r2SCAN meta-GGA run on Zn2TiSnO6 (R3) (remark: without LO-TO splitting) finished: highest phonon wavenumber at q = 0 (without LO–TO splitting) = 735 cm-1
DFT (PBEsol) run on Au3Hg2In3Te8 (P-4) finished: Voigt–Reuss–Hill shear modulus = 15.01 GPa, modulus of elasticity (Hill average) = 40.77 GPa, stiffness matrix element C11 = 59.86 GPa, stiffness matrix element C12 = 42.15 GPa, stiffness matrix element C13 = 42.17 GPa, stiffness matrix element C33 = 59.27 GPa